According to PET-MAD-S 1.6 (machine-learned potential), W2TiGeSi5 [I4mm] (+2% biaxial strain in the (001) plane) has an energy relative to the unstrained structure of 12.63 meV/atom and a half-trace of the in-plane stress tensor (compression negative) of 7.059 GPa.

At the r2SCAN meta-GGA level, AlInO₃ [#155] shows a C33 of 318.0 GPa, a C44 of 88.48 GPa, a Poisson's ratio (Voigt–Reuss–Hill average) of 0.303, a polycrystalline longitudinal elastic wave velocity v_l of 7.554 km s⁻¹, a polycrystalline shear wave velocity of 4.018 km s⁻¹ and a Debye temperature from elastic wave velocities of 609.6 K.

At the PW91 level, barium acetylide [#191] shows a cell volume per atom of 12.7 Å3/atom.

At the PET-MAD-S 1.6 (machine-learned potential) level, Cu₃CSe [#38] shows a lowest ω_opt(Γ) (< 0 if imaginary) of 47.74 cm⁻¹.

According to GW (G₀W₀@PBE), CrWS₂Se₂ [#156] (-1% biaxial strain in the (0001) plane) has a computed bandgap of 0.87 eV.

At the PET-OMAD-S (machine-learned potential) level, PtPdZn2 [Pmmm] (+2% biaxial strain in the (001) plane) shows a cell volume per atom of 14.2 Å3/atom.

According to DFT (PBE), Lu₂YLaO₆ [#123] (remark: doubtful: it includes the strain energy of another functional's geometry) has a ΔE_f of -3.08 eV atom⁻¹.

According to DFT (PBEsol), aluminum diboride [#191] (on the lattice of MgB2) has an avg. NN distance r_NN of 2.008 angstrom and a mean bond length between the Al site and its 12 nearest neighbours of 2.488 angstrom.